Simulation summary

Task: estimate the DFT-r2SCAN result for ZrSc2O (space group Cmmm, #65).
Answer: modulus of elasticity in shear 59 GPa and E-modulus 149 GPa

Task: estimate the r2SCAN+rVV10 result for CuLi3Te2 (space group P-4m2, #115).
Answer: modulus of elasticity in shear 22 GPa and E-modulus 56 GPa

Task: estimate the r2SCAN+rVV10 result for Rb2PbSn (space group C2/c).
Answer: modulus of elasticity in shear 6 GPa and E-modulus 15 GPa

Q: What does DFT-r2SCAN give for AgSbSe (space group P21/c, #14)?
A: The modulus of elasticity in shear is 19 GPa and the E-modulus is 48 GPa.